- BaPdSn2 (R-3m): r²SCAN C11 109 GPa, C12 42.4 GPa, C13 34.6 GPa, C33 67.4 GPa, C44 32.9 GPa, C14 18.8 GPa
- antiperovskite Sr3PbO (Pm-3m, #221): r²SCAN+rVV10 solar absorptance αs (opaque) 64 %, VLT (10 nm film) 41 %, absorptive part ε2 of the interband dielectric function averaged from 800 to 2500 nm 8.3
- C2H3KN10O3 (P2_1/c, #14): r²SCAN+rVV10 E_f -0.16 eV per atom
- La2MgPd4Si3 (P-4m2, #115): r²SCAN E_f -0.90 eV per atom
- Sr6SnSi2 (Immm): r²SCAN E_f -0.49 eV per atom
- Y6Ge3AsS2 (C2/m, #12): r²SCAN absorptive part ε2 of the interband dielectric function averaged from 800 to 2500 nm 16
- AuSn3Se2 (I4/mmm, #139): r²SCAN+rVV10 absorptive part of the interband relative permittivity at 0.5 eV 27, absorptive part of the interband relative permittivity at 0.75 eV 30, absorptive part of the interband relative permittivity at 1 eV 30, absorptive part of the interband relative permittivity at 1.25 eV 31, absorptive part of the interband relative permittivity at 1.5 eV 30, absorptive part of the interband relative permittivity at 2 eV 29
- LaIrSn2 (Cmcm, #63): r²SCAN resistivity–mean free path product along the worst axis 28.8 ×10⁻¹⁶ Ω m²
- Sr3WN4 (Pbca, #61): r²SCAN mean atoms-in-molecules (AIM) basin volume for Sr 18.7 Å3, mean atoms-in-molecules (AIM) basin volume for W 12.5 Å3, mean atoms-in-molecules (AIM) basin volume for N 20.0 Å3
- Li4Yb(BO3)2 (Pnnm, #58): r²SCAN resistivity–mean free path product along the worst axis 394 ×10⁻¹⁶ Ω m²
- C2H4N6O4 (P-1): HSE calculated bandgap energy 3.86 eV
- Sc6Rh5Ga (Immm): r²SCAN energy width ΔE of the hyperbolic window 0.00 eV, absorptive part ε2 of the interband dielectric function averaged from 800 to 2500 nm 45
- Mg4Rh3Cu (I4/mmm, #139): r²SCAN color coordinate L* 83, a* value 0.00, b* 8, C* 8
- NaCa2Cl5 (Cmcm, #63): r²SCAN+rVV10 electron effective mass along [100] 0.46 mₑ, me* along b 0.48 mₑ, electron effective mass along c 0.52 mₑ
- Na4BaSi2Se6 (C2, #5): r²SCAN+rVV10 energy above the convex hull 0.0 meV/atom, E_coh 3.78 eV per atom, D_calc 3.73 g/cm3
- Sr2Ir2Ga (C2/c): r²SCAN Sr 4d PDOS at EF (states/eV/Sr atom) 0.20, Ir 5d PDOS at EF (states/eV/Ir atom) 0.52, Ga 4s PDOS at EF (states/eV/Ga atom) 0.050, Ga 4p PDOS at EF (states/eV/Ga atom) 0.46
- monoclinic CoAs2: r²SCAN zz component of the Co electric-field-gradient tensor in its principal axis system -3.50 ×10²¹ V/m², asymmetry parameter η of the Co EFG tensor 0.86, absolute value of the nuclear quadrupole coupling constant of cobalt 35.6 MHz, position of the highest-frequency peak in the cobalt NQR spectrum 7.02 MHz
- SrGdCuSe2S (Cmcm, #63): r²SCAN magnetization M 0.00 μ_B/atom
- La2NbO5 (Pnma, #62): r²SCAN zz component of the Nb electric-field-gradient tensor in its principal axis system -13.0 ×10²¹ V/m², asymmetry parameter η of the Nb EFG tensor 0.88, absolute value of the nuclear quadrupole coupling constant of niobium 101 MHz, position of the highest-frequency peak in the niobium NQR spectrum 15.7 MHz
- RaCeBr4 (C2/c, #15): r²SCAN+U E_f -2.29 eV per atom
- C13H7F4N (Pc): r²SCAN+rVV10 shifted to the HSE06 gap direct absorption onset at α = 1 μm⁻¹ 3.15 eV, calculated absorption onset relative to the band gap 0.06 eV, direct absorption onset at α = 10 μm⁻¹ 3.17 eV, 589 nm absorption coefficient due to k-conserving transitions 0.00 per μm, theoretical maximum power conversion efficiency of a 0.5 μm thick solar cell from direct absorption 3.1 %
- ordered Mg0.2Cd0.8S (I-4, #82): r²SCAN+rVV10 energy separation ΔE to the next valence band 0.00 eV
- KVO3 (Pbcm): r²SCAN n-type DOS effective mass 6.1 mₑ, effective conduction band density of states (300 K) 3.8e+20 per cm³, energy difference between the first and second conduction bands 0.00 eV, mh 4.5 mₑ, density-of-states mass md* for holes 8.3 mₑ, valence-band effective DOS at 300 K 6e+20 per cm³
- Zn3Ga3Sn (P63/mmc): r²SCAN absorptive part of the interband relative permittivity at 0.5 eV 152, absorptive part of the interband relative permittivity at 0.75 eV 106, absorptive part of the interband relative permittivity at 1 eV 96, absorptive part of the interband relative permittivity at 1.25 eV 86, absorptive part of the interband relative permittivity at 1.5 eV 62, absorptive part of the interband relative permittivity at 2 eV 28
- Li4CdGe2S7 (Cc): r²SCAN mean atoms-in-molecules (AIM) basin volume for Li 3.7 Å3, mean atoms-in-molecules (AIM) basin volume for Cd 20.3 Å3, mean atoms-in-molecules (AIM) basin volume for Ge 12.9 Å3, mean atoms-in-molecules (AIM) basin volume for S 33.2 Å3
- Sc3Zr3MnTe2 (P-62m, #189): r²SCAN nearest-neighbour bond length d(Sc–Mn) 2.67 Å, nearest-neighbour bond length d(Sc–Te) 2.98 Å, nearest-neighbour bond length d(Zr–Te) 3.02 Å
- K3Ac2BiSe6 (C2/m): r²SCAN+rVV10 hole effective mass at 4° from the a axis 2.2 mₑ, mh* along b 2.5 mₑ, hole effective mass mh* at 4° from the (001) normal 19 mₑ
- Ba2PuHfN4 (P4mm, #99): r²SCAN absolute local spin moment on Pu including SOC 3.20 Bohr magnetons, net spin magnetic moment including spin–orbit interaction 3.84 μB per formula unit
- Li3NdPm2Te6 (C2/m, #12): r²SCAN+rVV10 (remark: 4f levels left out) energy above the convex hull 0.0 meV/atom, D_calc 5.66 g/cm3, formation energy with SOC -1.516 eV per atom
- KNaLaBiO5 (P4/nmm, #129): r²SCAN nearest-neighbour bond length d(Bi–O) 1.99 Å, nearest-neighbour bond length d(Na–O) 2.22 Å, nearest-neighbour bond length d(La–O) 2.55 Å, nearest-neighbour bond length d(K–O) 2.96 Å
- CsGeVF6 (P1): r²SCAN+U nearest-neighbour bond length d(V–F) 1.82 Å, nearest-neighbour bond length d(Ge–F) 1.92 Å, nearest-neighbour bond length d(Cs–F) 2.95 Å
- LaCu2GeN (Cmcm, #63): r²SCAN E_f -0.58 eV per atom